Calculated properties

When the reaction Ru(EtCp)(dmpd)* → Ru(cyclo[C(CHCH3)CHCHCHCH])(dmpd)* + H* on Ru(0001) precovered with 0.6 (EtCp) per nm² (1.59 nm² cell, dmpd: 2,4-dimethylpentadienyl) is calculated with RPBE//rev-vdW-DF2, the energy of the transition state less that on the clean surface, both relative to the gas is 0.37 eV.
We ran RPBE//rev-vdW-DF2 on MoO2(a) → MoO(a) + O(a) on the Mo(110) surface with a preadsorbed oxygen density of 10.7 atoms/nm² (surface cell area 1.12 nm²) (remark: the layer has a lower arrangement that the search missed; the barrier may be too high, as the path starts above the reactants' lowest state; the saddle has no imaginary mode on a rigid slab; the layer rearranges into a higher form than its reference, and a lower one may exist; the barrier may be too low, as DFT didn't follow the whole path; the clean surface's value is doubtful) and found that its energy of the transition state less that on the clean surface, both relative to the gas is 3.27 eV.